Simulation summary

crystal, space group, system, method, remark, result
hexagonal MnNi5, "P-62m, No. 189", -, HLE17, -, DOS within ~0.2 eV of EF 1.033 states/eV per atom; spin polarisation near the Fermi level -74.82 %; maximum atom-resolved spin moment 3.926 μB
monoclinic CoNi3Sn2Y4, "Cm, No. 8", -1.5% biaxial (010) strain at constant perpendicular cell length, DFT (PBEsol), -, DOS within ~0.2 eV of EF 0.651 states/eV per atom; strain energy 6.380 meV per atom; mean biaxial stress (tension positive) -3.620 GPa
orthorhombic Co4Cu3Fe, "Pmmm, No. 47", -, r2SCAN meta-GGA, -, DOS within ~0.2 eV of EF 0.500 states/eV per atom; spin polarisation near the Fermi level -57.90 %; maximum atom-resolved spin moment 3.092 μB
cubic CoNi2Sn, "F-43m, No. 216", -, r2SCAN meta-GGA, -, DOS within ~0.2 eV of EF 0.890 states/eV per atom; mean magnitude of the group velocity on the Fermi surface 3.836 10⁵ m/s; spin polarisation near the Fermi level -54.00 %; maximum atom-resolved spin moment 1.637 μB
tetragonal Al4CoNiW2, "P4mm, No. 99", -, rVV10, -, DOS within ~0.2 eV of EF 0.549 states/eV per atom
orthorhombic As4Bi5Te, "Immm, No. 71", -, DFT (PBEsol), -, DOS within ~0.2 eV of EF 0.370 states/eV per atom
cubic Br6CsKW, "F-43m, No. 216", -, r2SCAN meta-GGA, "doubtful: a missing or small moment may come from starting with too little spin, or none", DOS within ~0.2 eV of EF 1.270 states/eV per atom
monoclinic Ag2Ni2W, "C2/m, No. 12", -, DFT (PBEsol), -, DOS within ~0.2 eV of EF 0.357 states/eV per atom